Within DFT (r2SCAN), SnIn$_4$Rh$_5$ in P4/mmm is found to have a mean Bader basin volume (Rh) of 17.9 Å³, a mean Bader basin volume (In) of 15.1 Å³ and a mean Bader basin volume (Sn) of 15.4 Å³. Within DFT (r2SCAN), Mo$_2$W in P$\bar{1}$ is found to have a mean Bader basin volume (W) of 16.6 Å³ and a mean Bader basin volume (Mo) of 15.3 Å³. Pt$_8$Y$_3$La in P3m1 was studied in DFT (r2SCAN), where its mean Bader basin volume (La) equals 19.5 Å³, its mean Bader basin volume (Y) equals 14.8 Å³ and its mean Bader basin volume (Pt) equals 20.7 Å³. Within DFT (r2SCAN), PtNiFe in C2 is found to have a mean Bader basin volume (Fe) of 10.1 Å³, a mean Bader basin volume (Ni) of 10.9 Å³ and a mean Bader basin volume (Pt) of 17.4 Å³.